Simulation summary

1. monoclinic ZrO₂ (P2₁/c, #14), Ca_Zr–Fᵢ, charge -3: DFT-r2SCAN (remark: such values missed their lab check, which had only other elements) initial-state chemical shift of the zirconium 3d binding energy for one atom 2.8 Å from the centre of the defect, referenced to the perfect lattice -0.57 eV, initial-state chemical shift of the zirconium 3d binding energy for one atom 3.2 Å from the centre of the defect, referenced to the perfect lattice -0.33 eV